r²SCAN on HSE06 geometries predicts that Si on Zr's site in monoclinic ZrO2 in P21/c (charge -1, spin 1/2, about C1 symmetry, nucleus: O with 1 Si at 1.69 Å and 2 Zr at 2.15 to 2.16 Å, 1.69 Å from the atom with the most spin) (remark: in a test radical the isotropic part was over 25% off the all-electron value) has an isotropic hyperfine interaction with the oxygen-17 nucleus of -32.1 MHz and an anisotropic ¹⁷O hyperfine coupling constant b (A∥ = a + 2b) of -7.88 MHz. r²SCAN ΔSCF on r²SCAN+rVV10 geometries gives a Cl atom (in C2H6ClSi; bonded to Si; accepting an H bond from O) of the adsorbed product of the step O-H* + SiMe3Cl → O-SiMe2Cl* + CH4 on amorphous SiO2 with 4.1 OH per nm² (coverage 0.69 per nm²) (remark: not checked against measurements; one small patch, and a learned potential made the glass; the surface is metastable, as it has a lower form; the product may have lower forms) a Cl 2p3/2 BE shift (ref. Si-bonded Cl in TMCS gas) of 0.34 eV, an initial-state part of the Cl 2p3/2 shift (relative to Cl bonded to Si in gaseous SiMe3Cl) of 1.14 eV and a final-state (screening) part of the Cl 2p3/2 shift (relative to Cl bonded to Si in gaseous SiMe3Cl) of -0.80 eV. r²SCAN+rVV10 predicts that a shorted FeCAP made of (001)-oriented Pca21 Hf$_{0.5}$Zr$_{0.5}$O$_{2}$ and Mo(110) electrodes (8 cation planes thick, ordered alloy, bcc Mo strained to fit the film, abrupt single-domain model, polarization counted from cubic fluorite, with 1/2 O removed for each outermost cation at its top interface, polarized toward the top interface, planes counted from the interface that the polarization points away from) (remark: not checked against measurements) has a N(E$_{F}$) in cation plane 7 of 0.023 per eV per cation and a N(E$_{F}$) in cation plane 8 of 0.26 per eV per cation. PBE0-D3(BJ)//ωB97X-D3(BJ) gives the gas-phase dissociative ionization e⁻ + Si(nPr)(OMe)2 → Si(nPr)(OMe)⁺ + OCH3 + 2 e⁻ (remark: not checked against measurements) a thermodynamic energy threshold E$_{thr}$ at 0 K of 10.77 eV. rev-vdW-DF2 predicts that P-covered Co(0001) surface (atomic P adlayer) (supercell area of 0.85 nm²) has a WF at 9.4 per nm² of 5.39 eV, an average Bader charge per adsorbate at a coverage of 9.4 nm⁻² of -0.08 e, a WF at 10.6 per nm² of 5.37 eV, an average Bader charge per adsorbate at a coverage of 10.6 nm⁻² of -0.08 e, a WF at 11.8 per nm² of 5.36 eV and an average Bader charge per adsorbate at a coverage of 11.8 nm⁻² of -0.08 e. rev-vdW-DF2//r²SCAN+rVV10 gives a full inhibitor layer of acetic acid (bound by AcOH + OH* → C2H3O2* + H2O) on Cu$_{2}$O(100) with 5.6 bridging OH/nm² (model of native copper oxide) (1.43 nm² periodic slab, molecular surface concentration 5.6 nm⁻²) (remark: r2SCAN+rVV10 missed its lab check on layers' densities and losses) a mean per-molecule reaction energy (ΔE) of -0.16 eV and a re-adsorption reaction energy of the least strongly bound molecule of 0.01 eV. scalar-relativistic r²SCAN predicts that an isolated Se⁰–Sb⁰ atom pair (lowest electronic state found, positive when Sb carries the partial positive charge) has a dipole moment μ at an interatomic distance of 1.3 Å of -0.90 D, a dipole moment μ at an interatomic distance of 1.4 Å of -0.81 D, a dipole moment μ at an interatomic distance of 1.5 Å of -0.66 D, a dipole moment μ at an interatomic distance of 1.6 Å of -0.45 D, a dipole moment μ at an interatomic distance of 1.8 Å of 0.10 D and a dipole moment μ at an interatomic distance of 2 Å of 0.72 D. CCSD(T)//ωB97X-D3(BJ) predicts that the CO-loss channel in gas-phase electron ionization of InH$_{3}$(CO) yielding 2 electrons and InH$_{3}$⁺ as loosely associated fragments (remark: not checked against measurements) has a thermodynamic energy threshold E$_{thr}$ at 0 K of 9.84 eV. r²SCAN + T-matrix and Boltzmann transport predicts that a S-for-Ge substitution in zinc-blende Ge$_{0.5}$Si$_{0.5}$ (ordered structure, charge state +1, 1 unpaired electron, free-carrier scattering neglected, defect concentration 1 × 10²⁰ cm⁻³) (remark: this method missed its lab check on dopants that give free carriers; leaves out scattering by the defect's spin or reorientation; rough, as its electronic state depends on the k-points; the real, disordered material conducts heat much less well; its structure depends on the supercell's size) has a relative decrease in lattice thermal conductivity κ$_{L}$ at room temperature of 62 % and an extra thermal resistivity at room temperature of 13 m K/kW. RPBE//r²SCAN+rVV10 gives the reaction SiHCl3(g) → SiHCl2* + Cl* (dissociative adsorption; the two halves go to the two atoms of one dimer) at whichever two nearby dimer atoms give the lowest path (bare Ge and bare Ge) on biaxially strained (−3.0%) clean Ge(001)-(2×1) (2.41 nm² supercell) (remark: not checked against measurements) an adsorption energy before reaction, E(adsorbed) − E(separated) of 0.18 eV and an E$_{rxn}$ (product vs. separated reactants) of -0.58 eV. ωB97M-V//r²SCAN+rVV10 predicts that the reaction [C11H19O2]* + Ru(tmm)(CO)3 → [C11H19O2]Ru(tmm)(CO)2* + CO (Ru(tmm)(CO)3 = tricarbonyl(trimethylenemethane)ruthenium) at a full inhibitor layer of 2,2,6,6-tetramethyl-3,5-heptanedione (enol) (bound by Hthd + NH2* → C11H19O2* + NH3; 1.7 per nm²), less one molecule per cell, on amorphous Si$_{3}$N$_{4}$ film surface with NH$_{2}$ and NH site densities of 4.3 and 4.3 nm⁻², respectively (surface cell area 1.16 nm²) (remark: not checked against measurements; its edge-sharing tetrahedra may be unusually reactive; one patch of a glass that a learned potential made; the reference layer relaxed to a lower form; the slab has a lower form) has a ΔE$_{rxn}$ (separated reactants → adsorbed products) of 0.90 eV and a ΔE$_{rxn}$ (separated reactants → separated products) of 0.91 eV. HSE06 on r²SCAN+rVV10 geometries gives cubic zinc-blende Al$_{0.67}$Sc$_{0.33}$N with 2.08% of the cations substituted by Mg and 2.08% by Ti (fully relaxed, single Al$_{30}$Sc$_{16}$TiMgN$_{48}$ SQS) (remark: not checked against measurements) a valence band top measured from that of the wurtzite phase, using anion alignment of 0.02 eV and an E$_{CBM}$ − E$_{CBM}$(wurtzite), aligned at the anions of -0.51 eV.